Compound  System  Functional  Remark  Al 2p EB(defective) − EB(pristine) in the initial-state picture for an atom 2.6 Å from the defect centre [eV]  ΔEB(Al 2p) relative to the perfect crystal (initial state, mean of 3 atoms 2.8 Å from the defect centre) [eV]  ΔEB(Al 2p) relative to the perfect crystal (initial state, mean of 2 atoms 3.3 Å from the defect centre) [eV]
α-Al2O3  Co on the Al site, net charge 0 e  r²SCAN  such values missed their lab check, which had only other elements  0.08  -0.05  -0.07